BN (space group F-43m), interstitial Ag; DD-RSH-CAM; closest silver–nitrogen distance, charge state +3: 1.86 angstrom; closest silver–nitrogen distance, charge state +2: 1.83 angstrom
an adatom of As on free-standing monolayer 2H-MoS2; HSE06 hybrid DFT (remark: the same atoms are lower as another defect; such sites, shapes and spins missed their lab check); vertical distance of As above the outermost atomic plane, charge 0: 2.15 angstrom; Bader charge of the As atom in charge state 0: 0.20 e; net magnetic moment from spin at q = -1: 0.0 μB; nearest-neighbor distance of the As atom (to S) in the -1 charge state: 2.08 angstrom; vertical distance of As above the outermost atomic plane, charge -1: 2.12 angstrom; Bader charge of the As atom in charge state -1: 0.03 e
amorphous In-Ga-Zn oxide (In:Ga:Zn = 5:1:6), Zn atom (bonded to 3 O; 2.55 Å from the defect) at interstitial H (charge -1; as a hydroxyl; nearest metals Zn at 2.5 Å, Zn at 2.6 Å, Ga at 2.6 Å, Zn at 2.7 Å and Zn at 3.0 Å); HSE06 on r²SCAN geometries (remark: such values missed their lab check; a learned potential made the glass; it may ionize in a larger cell; metals trap two of the electrons, and in HSE06 such forms are almost never as stable as charge +1; includes a lasting rearrangement of the glass); electric quadrupole interaction constant C_Q(⁶⁷Zn): -13.9 MHz
reaction ZrF4* + SiCl3* → ZrF3* + SiCl3F* on Si-terminated ZrSi2(021) (axes c < a < b); harmonic transition-state theory on RPBE//rev-vdW-DF2 (remark: further bonds break past the saddle); base-10 logarithm of the per-site forward rate constant in s⁻¹ at 200 °C and unit coverages: 1.0; base-10 logarithm of the per-site forward rate constant in s⁻¹ at 300 °C and unit coverages: 3.2; base-10 logarithm of the per-site forward rate constant in s⁻¹ at 400 °C and unit coverages: 4.7; log10 of the reverse rate coefficient in s⁻¹ per surface site at 300 °C, for unit coverages of the reacting species: 4.5
amorphous In-Zn-O with In:Zn = 2:1, O atom (bonded to 1 In and 3 Zn; 3.86 Å from the defect) at interstitial H (charge -1; as a hydroxyl; nearest metals In at 2.4 Å, In at 2.5 Å, Zn at 2.6 Å, In at 2.7 Å and In at 2.8 Å); r2SCAN meta-GGA (remark: such values missed their lab check; a learned potential made the glass; it may ionize in a larger cell; metals trap two of the electrons, and in HSE06 such forms are almost never as stable as charge +1; includes a lasting rearrangement of the glass); ¹⁷O quadrupole coupling C_Q (eQV_zz/h): 2.43 MHz; quadrupolar asymmetry parameter ηQ: 0.40
amorphous In2O3 (a-In2O3), O atom (neighbours In at 2.07 Å (which has 5 O), In at 2.08 Å (5 O), In at 2.11 Å (4 O)), no defects, quench #7, broadening = 1 eV, energy calibrated to expt. ZnO peak; LAK with a full core hole on r²SCAN geometries (remark: not checked against measurements; a learned potential made the glass); O K-edge absorption intensity at the top of peak 1 of 4 (as a cross section): 1.08 Mb; oxygen K-edge photoabsorption cross section at peak 2 of 4: 0.67 Mb; σ_peak (O K-edge XAS, peak 3 of 4): 0.49 Mb; σ_peak (O K-edge, peak 4 of 4): 0.51 Mb
surface dissociation step CH3CH2CH3* + * → CH3CH2CH2* + H* on Co/Si-terminated CoSi2(110); RPBE//rev-vdW-DF2 (remark: not checked against measurements); reaction energy relative to isolated adsorbed species, without coadsorbate interactions: 0.39 eV
zinc- and antimony-doped TiO2 anatase (2 Zn and 4 Sb in place of titanium in 12 formula units), lowest arrangement found, stress-free, space group Cc, the ideal anatase cell's axes a ≤ b; DFT (PBEsol) (remark: not checked against measurements; includes local shifts around the defects); avg. Ti polar shift ∥ a: 0.000 angstrom; average b-axis polar displacement of titanium atoms: 0.002 angstrom; average polar shift of Ti in the c direction: 0.014 angstrom; polarization P from ionic displacements and formal charges: 2.0 μC/cm²
gaseous CH2=C=CH2, name: allene; binary-encounter-Bethe (BEB) theory on G0W0 levels//ωB97X-D3(BJ) (remark: not checked against measurements); total electron-impact ionization cross section at 100 eV: 7.25 Å²; total electron-impact ionization cross section at 200 eV: 5.68 Å²; total electron-impact ionization cross section at 500 eV: 3.30 Å²; total electron-impact ionization cross section at 1000 eV: 1.99 Å²
initially bare Cu2O(111) after substitution of 4.8 O per nm², each by 2 Cl, A = 1.24 nm² per surface cell; HSE06//r²SCAN+rVV10 (remark: a rebuilt layer, which a real surface needn't reach); surface-modification-induced change in vacuum level relative to the electrostatic potential at the slab center: 0.89 eV
hafnon (HfSiO4), Co_Hf, charge state 0, total spin 5/2, point group approx. Cs; r²SCAN on HSE06 geometries; N↑ − N↓ summed over all Co atoms: 3.16 electrons; N↑ − N↓ summed over all Hf atoms: -0.01 electrons; N↑ − N↓ summed over all O atoms: 1.83 electrons; N↑ − N↓ summed over all Si atoms: 0.01 electrons
amorphous mixed oxide of indium, gallium and zinc in the atomic proportions 1:4:1, O atom (bonded to 1 In and 2 Ga at 1.78 to 2.15 Å), pristine, quenched model 4; r²SCAN with semicore states (remark: such values missed their lab check; a learned potential made the glass); ¹⁷O quadrupole coupling C_Q (eQV_zz/h): 5.18 MHz